Ta2CuRuNi2Ga2 [C222] (fixed V2CuRuNi2Ga2 cell) was studied in r2SCAN meta-GGA, where its lowest optical phonon at the zone centre (negative if imaginary) equals 63.85 cm⁻¹.
Within WC, KAgAcScSe4 [P2/m] is found to have a mean electron effective mass of 0.54 m_e.
Within DFT (PBEsol), Pd3InCu2 [P-3m1] is found to have a volume of 14.7 Å³/atom.
Pd3AgCu2 [P-3m1] (+2.4% shear deformation between [11-20] and [0001]) was studied in PET-OMat-S (machine-learned potential), where its energy relative to the unstrained cell equals 1.202 meV/atom and its shear stress equals 1.080 GPa.
Al3BN4 [P-43m] (+0.5% biaxial strain parallel to (110)) was studied in r2SCAN meta-GGA, where its lowest optical phonon at the zone centre (negative if imaginary) equals 348.4 cm⁻¹, its mean electronic relative permittivity equals 4.502 and its long-wavelength refractive index (mean over directions) equals 2.122.
InGaS2Se [Cm] was studied in DD-RSH-CAM, where its calculated smallest direct gap equals 1.916 eV.
Within DFT-LDA, Ru2Si [Fm-3m] is found to have a volume of 14.1 Å³/atom.
Within DFT (PBEsol), TiVC2 [R-3m] (remark: without LO-TO splitting) is found to have a highest zone-center phonon frequency of 745 cm-1.